Simulation summary

Compound	Space group	Functional	Remark	Average electron effective mass [mₑ]
RbMg3ZnPAs2	Pmm2	LAK	-	0.29
Y3CuO6	P-1	r²SCAN	-	2.02
BNbO4	F-43m	GGA-PBEsol	doubtful	2.59
Fr2TlScCl6	Fm-3m	PBEsol+SOC	-	1.15
Ba2PdPtH8	C2/m	GGA-PBEsol	-	0.33
MgScIrSn	F-43m	LDA	-	0.30
AuCuGa2Te4	I-42m	HSE	-	0.05
K4OCl2	I4/mmm	N12	-	0.49
YSbO4	I4_1/amd	r2SCAN+D3(BJ)-ATM	-	0.43
Al3BP3As	Pmm2	optB86b-vdW	doubtful	0.32
Tl2HfBr2I4	C2/m	r²SCAN	-	1.13
Sc2CF2	P-3m1	v2-sregTM	-	0.61
RaSnO3	Pm-3m	r2SCAN+D3(BJ)-ATM	-	0.16
HfH2SeS	C2/m	r2SCAN+D3(BJ)-ATM	-	0.54
K5CuSbAs	R3m	GGA-PBEsol	-	0.20
Cs2KAu3Br6	C2/m	GGA-PBEsol	-	0.60
Ag2MgSiS3Se	Cm	HLE16	-	0.36
Au2CaGeSe2Te2	C2	LMBJ	doubtful	0.97
K2H2Se	C2/c	r2SCAN+SOC	doubtful	0.63
RbLiO	F-43m	vdW-DF-cx	-	0.40
thortveitite-type Co2As2O7	-	HISS	-	0.38
Li2ZnI4	Cmmm	r2SCAN+D3(BJ)	-	0.42
BaAl2S4	Ama2	LDA	-	1.00
ordered Sn0.375Si0.625	I-42m	HSE	-	0.26
ZrGe2N4	R3m	r²SCAN	-	0.16
BiRhI6	C2	HSE06+D3(BJ)	-	0.96
InSc3SeTe5	R3m	vdW-DF2	doubtful: the gap is so narrow that the bands may be inverted	0.53
Rb2GeF4Br2	I4/mmm	r²SCAN	-	0.62
Mg2Hg3STe4	R3m	HLE17	doubtful: the gap is so narrow that the bands may be inverted	0.07
ordered In0.5Al0.5Se	P-1	HSE	-	0.36
AgCu2VSe4	P-42m	HISS+SOC	doubtful	4.32
YVS4	I4_1/a	r²SCAN	-	1.41